Computed values

With r2SCAN ΔSCF on r2SCAN+rVV10 geometries, we obtain for a surface N atom (bonded to H and Si, and to Si of the adsorbate; accepting an H bond from N, donating an H bond to N; level with the adsorbate-free surface's top heavy atom) beside the adsorbed product of the step N-SiH(NMe2)2* + NH3 → N-SiH(NH2)(NMe2)* + HNMe2 (earlier: SiH(NMe2)3 binds at N-H and loses NMe2 as HNMe2) on β-Si3N4(0001) with 6.0 NH2 and 6.0 NH per nm² (coverage 0.67 per nm²) (remark: its lab check passed, but had no case like this; the product may have lower forms) a BE(N 1s) relative to E$_{vac}$ of the surface prior to adsorption (single-line experimental calibration) of 401.15 eV, a nitrogen 1s core-electron binding energy shift (ΔCEBE) from the same level in the substrate of 0.73 eV, a N 1s BE shift from the substrate line (initial-state part only) of 0.30 eV and a ΔBE_final(N 1s) vs. substrate peak of 0.43 eV.